Computed values

33R-SiC [R3m], +3% biaxial strain in the (0001) plane, other dimensions held by r2SCAN => calculated bandgap energy 2.2 eV [lab value: unstrained SiC (33R, R3m): band gap 3.0 eV]
BaNi3 [R-3m] by WC => calculated bandgap energy 0.0 eV
Al3NiCo2 [#123], using the Co2PtAl3 cell parameters by PBEsol+SOC => calculated bandgap energy 0.0 eV
BeZnS2 [P-4m2] by HSE06 => calculated bandgap energy 4.1 eV
ZnCuRu [#129], using the RuCuAl cell parameters by MS-B86bl => calculated bandgap energy 0.0 eV
cubic perovskite TaKO3, sheared by +2.4% between the [001] and [110] axes by HSEsol => calculated bandgap energy 3.5 eV [lab value: unstrained TaKO3 (perovskite, Pm-3m): band gap 3.5 eV (approximate)]
FeLiCl6 [#2], using the LiRuCl6 cell parameters by HSE06 => calculated bandgap energy 0.9 eV
In3Zr5HfN3 [#8] by r²SCAN+rVV10+SOC => calculated bandgap energy 0.0 eV